According to DFT (r2SCAN), the 119Sn Mössbauer spectrum of Sr2AgIn3Sn4 in P-4m2 has a mean isomer shift against CaSnO3 or SnO2 of 2.22 mm/s.

According to r2SCAN + SOC, K2SnCl4 in Cmmm has a valence spin splitting of 0.00 meV, a valence spin splitting coefficient α of 0.00 eV Å, a conduction spin splitting of 0.00 meV and a conduction spin splitting coefficient α of 0.00 eV Å.

According to r2SCAN+rVV10, Y4RuCl4 in C2/c has a nearest neighbours (Y–Cl) of 2.82 Å and a nearest neighbours (Y–Ru) of 2.86 Å.

According to DFT (r2SCAN), Sr2AgIn6 in P-3m1 has a field gradient Vzz (In) of 6.77 ×10²¹ V/m², a field gradient's asymmetry (In) of 0.90, a quadrupole coupling size (In) of 126 MHz and a highest NQR line (In) of 19.6 MHz.

According to hybrid DFT (HSE06), CrTiN in P4/nmm has a theoretical band gap of 0.00 eV.

At the DFT (r2SCAN) level, Er2O2(CN2) in P-3m1 shows a bulk over shear modulus of 4.79, a longitudinal sound speed of 4.99 km/s, a transverse sound speed of 2.02 km/s, a mean sound speed of 2.28 km/s, a Debye temperature of 286 K and a minimum lattice thermal conductivity of 0.89 W/(m K).

According to DFT (r2SCAN), bismuth vanadate in C2/c has an electron density of states mass of 6.3 m_e, an effective density of conduction states at 300 K of 3.9e+20 per cm³, a distance to the next conduction band of 0.07 eV, a hole mass of 1.5 m_e, a hole density of states mass of 2.3 m_e and an effective density of valence states at 300 K of 8.8e+19 per cm³.

At the DFT (r2SCAN) level, Hf3Pd4Bi4 in I-42m shows an electron mass (in the ab plane) of 0.16 m_e and an electron mass (along c) of 0.82 m_e.